{"formula": "monoclinic Y2O2(O2)", "sg": "No. 12", "xc": "hybrid DFT (HSE06)", "HSE06 bulk modulus [GPa]": 155, "HSE06 shear modulus G [GPa]": 62, "modulus of elasticity (HSE06) [GPa]": 165}
{"formula": "Mn2Pd3", "sg": "Cmmm", "case": "elements: metals", "xc": "DFT (r2SCAN)", "lowest antisite pair formation energy [eV]": -0.06}
{"formula": "tetragonal Sc3C4 (scandium carbide)", "sg": "No. 128", "case": "interstitial Cl atom", "xc": "DFT (r2SCAN)", "remark": "with one C atom pushed out of its site, with the framework broken", "single-atom chlorine binding energy in the host [eV]": 0.49}
{"formula": "Eu2Ge", "sg": "Pnma", "xc": "DFT (r2SCAN)", "theoretical density [g cm⁻³]": 7.04, "energy above the lowest-energy combination of other phases [meV atom⁻¹]": -34, "cohesive energy (E_coh) [eV/atom]": 3.48, "DOS at the Fermi level [per eV per atom]": 0.28}